Simulation summary

With hybrid DFT (HSE06), we obtain for the (110) surface plane of Co5GaAl4 intermetallic (space group No. 123) (6.0 Å film) a DOS near E_F (about ±0.2 eV) of 0.362 states/eV per atom.
Calculations on Mg5Ga2 intermetallic (space group No. 15) with AM05 yield a DOS near E_F (about ±0.4 eV) of 0.329 states/eV per atom.